DFT results

orthorhombic nickel monogermanide by optPBE-vdW => DOS within ~0.2 eV of EF 0.338 states/eV per atom
HfIn2Y (space group #123) by r²SCAN => DOS within ~0.2 eV of EF 0.744 states/eV per atom, average Fermi velocity 3.756 10⁵ m/s, Drude ħω_p (rms average over x, y and z) 4.036 eV, intraband plasma energy for polarisation parallel to the basal plane 3.705 eV, intraband plasma energy for polarisation parallel to the c axis 4.626 eV, orientation-averaged ρλ product 15.16 10⁻¹⁶ Ω m²
Pd5Sn (space group C2/m), +3% biaxial strain in the (010) plane by HSE => DOS within ~0.2 eV of EF 0.374 states/eV per atom, energy relative to the unstrained structure 9.051 meV atom⁻¹, direction-averaged in-plane stress σip (positive for tension) 2.788 GPa
HfIr2Si2 (space group I4/mmm) by SCAN => DOS within ~0.2 eV of EF 0.290 states/eV per atom